Calculated properties

With BEEF-vdW, on RPBE's structures, we obtain for the (0001) surface plane of Ti3As2S6 in R-3m, #166 a H adsorption energy (BEEF-vdW) of 0.33 eV.